We ran r²SCAN+rVV10 on a single W adatom on the Ru_0.75Si_0.25 top layer of Ru(0001) (remark: this method missed its lab check on metal adatoms; the slab's magnetism may be an artefact; the added element's arrangement is assumed) and found that its adsorption energy relative to the free atom (negative = bound) is -6.156 eV.

When a Si•(O₂Si) dangling bond near the Si(110)/SiO₂ boundary (1.4 Å into the amorphous SiO2 from interface 1, total charge -1, reaction: Si-H + H in a bond of the channel → bare Si + H2) is calculated with HSE06 (remark: one path at one site in one model; the bonds that change differ from those named; the products have a lower arrangement; this method missed its lab check), the energy of the final state relative to the neutral dangling bond alone, H2 in the gas and an electron at the conduction edge of Si is 0.93 eV.